Computed values

NaReSiO6 (P21) / DFT-r2SCAN / ρ: 3.54 g/cm^3 / energy above the convex hull of competing phases: 178 meV/atom / cohesive energy per atom: 5.52 eV/atom
MnPd2Al2 (I4mm) / DFT-r2SCAN / ρ: 7.38 g/cm^3 / energy above the convex hull of competing phases: 66 meV/atom / cohesive energy per atom: 4.40 eV/atom / N(EF): 0.35 per eV per atom
MoB2O6 (#8) / DFT-r2SCAN / ρ: 3.08 g/cm^3 / energy above the convex hull of competing phases: 46 meV/atom / cohesive energy per atom: 6.18 eV/atom
Sc2Ti2N3 (#12) / DFT-r2SCAN / ρ: 4.50 g/cm^3 / energy above the convex hull of competing phases: 41 meV/atom / cohesive energy per atom: 6.37 eV/atom / N(EF): 0.38 per eV per atom
Ga3VO6 (#15) / r2SCAN+U / ρ: 5.56 g/cm^3 / energy above the convex hull of competing phases: 1 meV/atom
Y2Pt2Te5 (C2/m) / r2SCAN+rVV10 / ρ: 7.59 g/cm^3 / energy above the convex hull of competing phases: 161 meV/atom / cohesive energy per atom: 4.66 eV/atom / N(EF): 0.45 per eV per atom
Na2CrN2 (#72) / DFT-PBEsol / ρ: 3.23 g/cm^3 / energy above the convex hull of competing phases: 29 meV/atom / N(EF): 0.65 per eV per atom
PtTi2O6 (#30) / DFT-r2SCAN / ρ: 6.85 g/cm^3 / energy above the convex hull of competing phases: 7 meV/atom / cohesive energy per atom: 5.98 eV/atom